At the r2SCAN level, (100) cleavage through a layer of substitutional P on Si sites in Si (space group Fd3̄m, #227) (1.69 P per nm² or 1 per 4 primitive cells of the plane, neutral cell, cut between atomic planes 1.36 Å apart, with P on the relaxed surface after cleaving) (remark: may be a surface state) shows a depth of the highest filled level below the vacuum level (of the face with P) of 5.20 eV.